Computed values

When an In atom (bonded to 6 O; 3.52 Å from the defect) at an O vacancy (charge +2; the missing O was bonded to 3 In and 1 Zn; nearest metals In at 2.2 Å, Zn at 2.3 Å, In at 2.4 Å, In at 2.6 Å and Ga at 3.1 Å) in amorphous InGaZnO4 (a-InGaZnO4) is calculated with LAK on r2SCAN geometries (remark: such values missed their lab check, which had only other elements; a learned potential made the glass), the quadrupole coupling C_Q of ¹¹⁵In is -161 MHz.